With SevenNet-l3i5 (machine-learned potential), we obtain for ScBiAl2O6 (space group R3) (+1% biaxial strain in the (0001) plane) an average volume per atom of 10.8 Å³/atom.

Calculations on rhombohedral Sn6BiAs3 (space group R-3m, no. 166) with PBE+D3(BJ) (remark: doubtful: the k-mesh, or the interpolation on it, may be too coarse) yield a density of states within about 0.2 eV of the Fermi energy of 0.275 states/eV per atom.